Simulation summary

compound	symmetry	system	functional	remark	result
excess Ru atom in non-crystalline Al3O3N	-	q = +2 e, Fermi level in mid-gap, arithmetic mean over the global-minimum sites of the cells	r2SCAN+rVV10 on r2SCAN geometries	not checked against measurements; a learned potential made the glass	insertion energy relative to bulk Ru 3.84 eV; solution energy relative to an isolated Ru atom -2.83 eV
In_i in CDO (SiCOH), CH3/Si = 2/3	-	net charge 0, mean of per-cell minimum-energy sites	DD-PBE0 on r2SCAN geometries	not checked against measurements; the glass is a bond-switching model	solution energy relative to an isolated In atom 0.02 eV
amorphous SiCN:H with a hydrogen content of 39 at.% (simulation cell Si36N22C28H54)	-	one N2 molecule, most stable location in one simulation box, center-to-nearest-atom distance in undisturbed glass: 2.75 Å, shortest contact: N···H 2.67 Å	rev-vdW-DF2 on r2SCAN+rVV10 geometries	not checked against measurements; the glass is a bond-switching model	energy of solution from the gas phase (negative if energetically favourable) -0.26 eV
organosilicate glass (SiCOH) with 25% of its bridges as Si-CH2-Si (Si32C16O48H32 model)	-	one NH3 molecule, most stable location in one simulation box, center-to-nearest-atom distance in undisturbed glass: 2.22 Å, shortest H···H contact: 2.28 Å	PBE0-D3(BJ) on r2SCAN+rVV10 geometries	not checked against measurements; the glass is a bond-switching model	energy of solution from the gas phase (negative if energetically favourable) -0.46 eV
V2N	P-31m	Co on V's site	RPBE on r2SCAN geometries	not checked against measurements	E_sol(Co), μ_Co = E_bulk(Co), μ_V = E_bulk(V) 1.90 eV
excess Ru atom in non-crystalline Ta2O5	-	net charge 0, mean of per-cell minimum-energy sites	HSE06 on r2SCAN geometries	not checked against measurements; a learned potential made the glass	solution energy relative to an isolated Ru atom -2.91 eV
cubic Al3Sc	Pm-3m	substitutional Cr on the Sc site (CrSc), chemical potentials bounded by the elemental phases or spontaneous vacancy formation, competing compounds not considered	PBEsol on r2SCAN geometries	not checked against measurements	dissolution energy of Cr from bulk Cr (Al-rich) 0.47 eV; dissolution energy of Cr from bulk Cr (Sc-rich) 2.36 eV
TiSi	Pnma	C trapped at a vacancy of Ti, C next to 2 Si and 3 Ti, including the vacancy's formation, C taken from CH4 with release of H2, removed Ti referred to the pure element	RPBE on rescaled r2SCAN geometries	not checked against measurements	solution energy without ZPE correction 5.69 eV; dissolution energy with r2SCAN zero-point correction 5.15 eV
an extra Nb atom in amorphous WN	-	relaxed from the largest voids, mean over sites	PBEsol on r2SCAN geometries	not checked against measurements; a learned potential made the glass	insertion energy relative to bulk Nb -1.33 eV
amorphous sp²-bonded BN	-	one N2 molecule, at one cell's lowest site, centred 3.23 Å from the nearest atom of the undisturbed glass, closest contact N to B 3.07 Å	r2SCAN on r2SCAN+rVV10 geometries	not checked against measurements; the glass is a bond-switching model; for the intact gas, which may also react with the glass	energy of solution from the gas phase (negative if energetically favourable) -0.11 eV
trigonal Ta2N	P-31m	substitutional Au on the Ta site (AuTa), chemical potentials bounded by the elemental phases or spontaneous vacancy formation, competing compounds not considered	RPBE on r2SCAN geometries	not checked against measurements	dissolution energy of Au from bulk Au (Ta-rich) 3.20 eV; dissolution energy of Au from bulk Au (N-rich) 2.03 eV
excess Al atom in non-crystalline TaC	-	seeded in the largest open-volume sites and relaxed, site-averaged	RPBE on r2SCAN geometries	not checked against measurements; a learned potential made the glass; the glass settled further at some sites	insertion energy relative to bulk Al -0.33 eV